DFT results

a-SiO₂ (4.1 OH/nm²) after the reaction O-H* + Mo(NtBu)2(NMe2)2 → O-Mo(NtBu)2(NMe2)* + HNMe2, reaction Mo(NtBu)2(NMe2)* + H2 → MoH(NtBu)2* + HNMe2, 1.45 nm² cell, gas at 10 Pa by transition-state theory on r2SCAN+rVV10 (remark: not checked against measurements; one patch of a glass that a learned potential made; the slab has a lower form) → activation energy for reaction out of the adsorbed state from the Arrhenius equation at 250 °C 1.20 eV, log10(ν / s⁻¹) of the reaction out of the adsorbed state at 250 °C 10.2, base-10 logarithm of the unimolecular rate constant from the adsorbed state in s⁻¹ at 250 °C -1.4, log10(k_−1/s⁻¹) for the reverse step at 250 °C 2.2, E_a for desorption of the gaseous product (Arrhenius, 250 °C) 0.90 eV, log10 A (s⁻¹) for desorption of the gaseous product at 250 °C 17.4